formula & space group & functional & bulk modulus B [GPa] \\
\hline
SrPt(PO4)2 & No. 15 & r2SCAN & 82 \\
Ba3NiAu & No. 12 & r2SCAN+rVV10 & 15 \\
AgBSe2 & No. 33 & r2SCAN & 79 \\
AgZnNiF6 & C2/c & r2SCAN+U & 78 \\
Pr2O2(CN2) & P-3m1 & r2SCAN & 113 \\
Y2Pd2O5 & No. 84 & r2SCAN & 158 \\
Ti2Ni4Zn3 & C2/m & r2SCAN & 166 \\
Mg5TiIn2 & No. 38 & r2SCAN & 52 \\
CoRuIr3 & No. 12 & r2SCAN & 325 \\
Ca2GaNbO6 & C2/m & r2SCAN & 183 \\
Nb3BAs & No. 63 & r2SCAN & 199 \\
Y2PdSe & No. 63 & r2SCAN & 84 \\
Mn2(BO3)F & No. 62 & r2SCAN+U & 118 \\
NiRh5Al4 & No. 123 & r2SCAN & 218 \\
Sc6CP2S3 & No. 12 & r2SCAN & 106 \\
CaInSe2 & No. 123 & r2SCAN+rVV10 & 56 \\